First-principles data

Task: estimate the harmonic transition-state theory on RPBE//rev-vdW-DF2 result for dissociation of adsorbed SiH3CH3 into SiH2CH3* and H* on Si-terminated NbSi2(10-12) bearing 3.9 N(CH3)2 per nm² (1.53 nm² surface supercell) (remark: the surface itself rearranges; the layer rearranges into a higher form than its reference, and a lower one may exist).
Answer: log10 k_b (s⁻¹ per site, unit coverages) at 300 °C 6.2